DFT results

A neutral nitrogen vacancy (VN) (next to 5 Sc and 1 Y) in monoclinic Sc2YN3 [P2_1/m] (24-atom cell) was studied in DFT-r2SCAN, where its average outward breathing displacement of the defect's nearest neighbours equals 0.076 Å and its largest displacement of a host atom equals 0.092 Å.